Computed values

Calculations on hexagonal Ba3AlN3 (P6_3/m) with DD-r2SCANH yield a calculated maximum bandgap in the neighbourhood of the Fermi energy of 1.393 eV and a calculated energy separation between the highest filled and lowest empty states of 1.393 eV.

Calculations on a (11-20)-oriented trigonal Cs2LiCrBr6 surface (P-3m1) (d_slab = 11.2 Å) with PBEsol yield an electron affinity (EA) of 4.46 eV.

With SevenNet-0 (machine-learned potential), we obtain for neutral silicon on the germanium site in monoclinic GeSi5 (C2) (supercell of 48 atoms, under germanium-rich conditions) a defect formation energy of 0.04 eV.

With HSEsol, we obtain for a (010)-oriented orthorhombic BaCu2Te2 surface (Pnma) (d_slab = 6.6 Å) a calculated band-gap energy of 1.70 eV.

Calculations on Hg substituting for Zn in ScZr2Rh4Zn (R-3m) (1 in 4) with r2SCAN yield a density of electronic states g(E) within roughly 0.4 eV on either side of the Fermi level of 0.537 states/eV per atom.

Calculations on tetragonal MgLaCuGa2 (I-4m2) with PBEsol yield a calculated band-gap energy of 0.00 eV.

With PBEsol, we obtain for bromine replacing fluorine (site 1 of 2) in tetragonal Fr2KCdF6 (I4/m) (1/18 substitution) a substitutional energy of 2.14 eV.

Calculations on a neutral antimony vacancy (site 1 of 4) in trigonal GaAl3Sb4 (P3m1) (32-site supercell, all Δμ = 0 relative to the elemental phases) with PET-OMat-S (machine-learned potential) yield a defect formation energy of 3.12 eV.

With r2SCAN, we obtain for the (001) surface of LiO2 (Pa-3) (4.8 Å film) a work function φ of 5.59 eV.

With LDA, we obtain for tin replacing aluminum in cubic Sr4Al6O12S (I-43m) (1/12 substitution) (remark: doubtful: the moment doesn't fit the electron count, so bands are partly filled on this k-mesh) a total magnetization of the cell of 0.749 μ_B and a largest single-site spin moment (m_max) of 0.159 μ_B.

With MS0, we obtain for Cs2WO2F4 (C2/m) (remark: doubtful: it includes the strain energy of another functional's geometry) an E_form of -2.55 eV atom⁻¹.

Calculations on a neutral Ge interstitial in GaGeSe (R-3m) (24-atom cell, from the pure elements) with PBEsol+D3(BJ) (remark: doubtful) yield a defect formation energy of 2.16 eV.

With HSE06, we obtain for zirconium replacing lanthanum in hexagonal La3HfSb5 (P6_3/mcm) (1/12 substitution) (remark: doubtful: the average over energy may be far from the value at the Fermi level itself, and can even change the other way) a density of electronic states g(E) within roughly 0.4 eV on either side of the Fermi level of 0.244 states/eV per atom.

Calculations on triclinic Pd9Te16N2 (P1) (intermediate pair configuration) with HISS yield a density of electronic states g(E) within roughly 0.4 eV on either side of the Fermi level of 0.276 states/eV per atom.

With PET-OMat-S (machine-learned potential), we obtain for monoclinic Hf3Zr2Ti2N7 (C2/m) an E_form of -1.78 eV atom⁻¹.

With SCAN+rVV10, we obtain for CuSO3 (C2/m) a calculated maximum bandgap in the neighbourhood of the Fermi energy of 2.258 eV and a calculated energy separation between the highest filled and lowest empty states of 1.081 eV.

With r2SCAN, we obtain for a neutral In vacancy (site 1 of 7) in In7As6Sb (P1) (28-atom cell) a mean outward displacement of first-shell atoms from the defect site of -0.396 Å and a maximum host-atom displacement Δr_max of 0.783 Å.

With r2SCAN, we obtain for bismuth replacing lead (site 1 of 4) in triclinic Pb7Se2Te5 (P-1) (1/14 substitution) an a-axis length of 4.579 Å, a b-axis lattice constant of 7.842 Å, a c lattice constant of 13.63 Å, a mean dopant–neighbour distance over the 6 closest atoms of 3.129 Å and a change in cell volume per atom of -0.137 %.

Calculations on the (001) surface of IrBiSe (P21/c) (9.5 Å film) with r2SCAN yield a mean distance to the closest neighbouring atom of 2.501 Å, a film thickness (nucleus to nucleus) of 7.925 Å and a minimum interatomic distance of 2.362 Å.

With GFN1-xTB (tight binding), we obtain for antimony replacing selenium (site 2 of 5) in trigonal Nb2Mo2S3Se5 (P3m1) (1/15 substitution) a density of electronic states g(E) within roughly 0.4 eV on either side of the Fermi level of 0.743 states/eV per atom.

Calculations on a (010)-oriented orthorhombic V4Ni2P3 surface (Amm2) (d_slab = 5.2 Å) with PBEsol yield a work function φ of 4.25 eV.

Calculations on a (100)-oriented monoclinic Ir2Ni8Zn surface (C2/m) (d_slab = 12.2 Å) with BEEF-vdW yield a calculated band-gap energy of 0.00 eV.

With PBEsol, we obtain for B substituting for C in Nb3Mo3CN5 (P3m1) (1 in 4) a density of electronic states g(E) within roughly 0.4 eV on either side of the Fermi level of 0.435 states/eV per atom.

With r2SCAN, we obtain for Se substituting for Cl in Sr2HFCl2 (P-4m2) (1 in 16) (remark: doubtful: two programs disagree under PBEsol) a largest single-site spin moment (m_max) of 0.628 μ_B.

With OFR2, we obtain for a (100)-oriented orthorhombic BeHgZnS3 surface (Imm2) (d_slab = 7.4 Å) a VBM depth below vacuum of 5.42 eV.

Calculations on neutral hafnium on the ruthenium site (next to 6 Hf, 6 Ru and 2 Ta) in orthorhombic Hf5TaRu6 (Immm) (24-atom supercell) with r2SCAN yield a density of electronic states g(E) within roughly 0.4 eV on either side of the Fermi level of 0.426 states/eV per atom.

With PBEsol, we obtain for the (001) surface of MoCr (Fd-3m) (12.0 Å film) (remark: doubtful) a mean distance to the closest neighbouring atom of 2.541 Å, a film thickness (nucleus to nucleus) of 10.35 Å and a minimum interatomic distance of 2.501 Å.

With MEAM (force field), we obtain for a (100)-oriented tetragonal Mn2Fe5Co surface (I4mm) (d_slab = 7.9 Å) a surface energy of 2.04 J/m2.

With SevenNet-l3i5 (machine-learned potential), we obtain for a neutral Hf-on-Nb antisite (site 2 of 2) in HfNb2V3N6 (P3m1) (48-atom cell, from the pure elements) a defect formation energy of -0.99 eV.

With PBEsol, we obtain for orthorhombic Al4InP3Sb2 (Imm2) an E_form of -0.29 eV atom⁻¹.

Calculations on arsenic replacing scandium in cubic Sc4C3 (I-43d) (1/16 substitution) with PET-OMat-S (machine-learned potential) yield a substitutional energy of 2.25 eV.

Calculations on a (010)-oriented monoclinic CaLaAgTe3 surface (P2_1/m) (d_slab = 10.8 Å) with PBEsol yield a mean distance to the closest neighbouring atom of 2.910 Å, a film thickness (nucleus to nucleus) of 10.27 Å and a minimum interatomic distance of 2.699 Å.